Formula  Symmetry  System  Functional  Remark  Result
CoNiCu  #156  P = 12 GPa  PBEsol+DMFT  -  largest lasting moment of a d shell in the paramagnet 0.814 μB; largest instantaneous moment of a d shell 1.589 μB; mass enhancement of the quasiparticles 2.137
NaLiSe  #67  -  PBEsol  -  volume 25.6 Å³ per atom
Mn₃MoO₆  #148  -  optB88-vdW+U  -  volume 12.1 Å³ per atom
Ga₂Al₅P₇  #160  -  HLE17  -  calculated band gap 2.56 eV
BaSrCuO₂F₂  #63  -  SevenNet-0 (machine-learned potential)  -  volume 16.2 Å³ per atom
SnGe9Si2  P-4m2  -  r2SCAN  doubtful  mean electron mass 0.16 electron masses
Ta3NbMo4  P4/mmm  -  rSCAN  -  calculated band gap 0.00 eV
ReVS₂Se₂  #187  -  LDA  -  net moment 0.00 μB per atom